First-principles data

The step along [011] on the Al-terminated (100) surface of NiAl (Pm-3m) (unreconstructed, one layer high, from the vicinal (3 -1 1) surface with terraces 6.1 Å wide, second lowest-energy edge termination in PBEsol at midway chemical potentials, whose least coordinated atom is Al with 6 neighbours, stoichiometric, for the Al atom with 13 neighbours within 2.98 Å) was studied in DFT (PBEsol), where its outward displacement from the bulk position normal to the vicinal surface equals -0.03 angstrom and its average relative bond-length change Δd/d_bulk equals -0.4 %.

The (311) surface plane of CoSi2 (Fm-3m) (fluorite-type structure, 16.0 Å slab, relaxed in the 1×1 cell, cut between atomic planes 0.40 Å apart, with Co outermost on one side and Si on the other, on the side cut with Si outermost, for the Si atom 0.70 Å below the outermost atom) was studied in r2SCAN meta-GGA (remark: may be of another magnetic state; r2SCAN probably overstates the clean faces' magnetism), where its outward relaxation relative to the bulk-terminated position equals -0.09 angstrom, its in-plane displacement from the bulk position equals 0.06 angstrom, its Bader charge equals 0.24 e and its shortest Si-Co interatomic distance equals 2.23 angstrom.

The step along [0-11] (that of faces tilted towards (100)) on the (211) surface of Mo (Im-3m) (unreconstructed, one layer high, from the vicinal (411) surface with terraces 4.5 Å wide, for the Mo atom with 10 neighbours within 3.25 Å) was studied in DFT (PBEsol), where its outward displacement from the bulk position normal to the vicinal surface equals -0.10 angstrom, its average relative bond-length change Δd/d_bulk equals -1.5 % and its occupied d-band center relative to the Fermi level equals -2.25 eV.

Within r2SCAN meta-GGA, the (310) surface of RuAl (Pm-3m) (16.0 Å slab, relaxed in the 1×1 cell, cut between atomic planes 0.94 Å apart, with Ru and Al outermost on both sides, for the Al atom 0.05 Å below the outermost atom) (remark: r2SCAN probably overstates the clean faces' magnetism) is found to have an outward relaxation relative to the bulk-terminated position of -0.19 angstrom, an in-plane displacement from the bulk position of 0.23 angstrom, a Bader charge of 1.50 e, a shortest Al-Ru interatomic distance of 2.464 angstrom and a local magnetic moment of 0.01 μ_B.